ωB97X-D3(BJ) gives the gas-phase ligand exchange Ni(tmeda)Cl2 + Al(C2H5)3 → Ni(tmeda)(C2H5)Cl + Al(C2H5)2Cl (tmeda: tetramethylethylenediamine) a distance between the Ni and Cl atoms of the reacting bond in the first reactant of 2.21 Å, a MBO of the reacting Ni–Cl bond in reactant 1 of 0.83, a q_Hirshfeld(Ni) in the first reactant of 0.28 e, a bond distance d(Al–C) (reactant 2, reacting bond) of 1.96 Å, a Mayer bond order of the reacting Al-C bond in the second reactant of 1.03 and a q(Al) (Hirshfeld, second reactant) of 0.57 e.